[r2SCAN] Nb (niobium metal) (Im-3m), cleavage through a sheet of interstitial H in the (110) plane, Γ_H = 3.24 nm⁻² (1 per 4 primitive 2D cells), cell charge q = 0, cut between atomic planes spaced by 2.34 Å, post-cleavage state with H on the geometry-optimized surface: WF (of the face with H) = 4.4 eV
[RPBE on rescaled PBEsol geometries] Rh (metallic rhodium) (Fm-3m), (430) surface plane, miscut from (110), without reconstruction (remark: not checked against measurements): WF = 4.4 eV [expt.: Rh (fcc, Fm-3m): work function = 4.75 eV (polycrystal)]